Simulation summary

HSE06 on r2SCAN geometries predicts that a Zn atom (bonded to 4 O; 3.23 Å from the defect) at interstitial H (charge +1; as a hydroxyl; nearest metals Zn at 2.3 Å, Ga at 2.4 Å, Zn at 2.8 Å, In at 3.0 Å and Ga at 3.1 Å) in amorphous InGaZnO₄ (a-InGaZnO₄) (remark: such values missed their lab check; a learned potential made the glass; the structure isn't a minimum in HSE06; includes a lasting rearrangement of the glass; the sign means little, as η is near 1) has a ⁶⁷Zn NMR quadrupolar coupling parameter C_Q of -10.8 MHz.